Computed values

Formula	Space group	System	Functional	Remark	Result
C2O6Ti	C2, No. 5	-	PBEsol	-	lowest zone-center optical phonon frequency (negative if imaginary) 104.2 cm⁻¹; orientationally averaged electronic relative permittivity εr,∞ 4.060
sodium lanthanum oxide (NaLaO2)	R-3m, No. 166	-	PBEsol	-	lowest zone-center optical phonon frequency (negative if imaginary) 102.2 cm⁻¹
InSbSe2Te	-	two-dimensional structure	PBE+D3	-	lowest zone-center optical phonon frequency (negative if imaginary) 18.36 cm⁻¹
sinoite (disilicon dinitride oxide)	-	+2% biaxial strain in the (001) plane	PBEsol	-	lowest zone-center optical phonon frequency (negative if imaginary) 181.2 cm⁻¹
HfWO5	I4mm	-	PET-OMat-S (machine-learned potential)	-	lowest zone-center optical phonon frequency (negative if imaginary) -168.4 cm⁻¹
Al3AsP2	Imm2, No. 44	-	PBEsol+D3	-	lowest zone-center optical phonon frequency (negative if imaginary) 103.1 cm⁻¹
TaNbP2	P3m1	-	PET-OMAD-S (machine-learned potential)	-	lowest zone-center optical phonon frequency (negative if imaginary) 61.68 cm⁻¹
Co2CuNi	Pmm2, No. 25	-	PET-OMat-S (machine-learned potential)	-	lowest zone-center optical phonon frequency (negative if imaginary) 117.5 cm⁻¹
CCu2N2	I4/mmm, No. 139	-2.25% biaxial strain in the (100) plane, other dimensions held	PBEsol	doubtful	lowest zone-center optical phonon frequency (negative if imaginary) 57.49 cm⁻¹
NbAs	I41md	-	optB88-vdW	-	lowest zone-center optical phonon frequency (negative if imaginary) 144.0 cm⁻¹
AgBrCl3Li3	I4mm, No. 107	-2% uniaxial strain along [110]	PBE	-	lowest zone-center optical phonon frequency (negative if imaginary) 42.95 cm⁻¹; orientationally averaged electronic relative permittivity εr,∞ 3.343
LaO6Sc2Y	P4/mmm, No. 123	-	MACE-MPA-0 (machine-learned potential)	-	lowest zone-center optical phonon frequency (negative if imaginary) -287.5 cm⁻¹